Simulation summary

2H-MoTe2, interstitial Au atom (Au_i); r²SCAN+rVV10; d_NN(Au–Te) at q = +1: 2.52 Å; d_NN(Au–Te) at q = 0: 2.81 Å; d_NN(Au–Te) at q = -1: 2.81 Å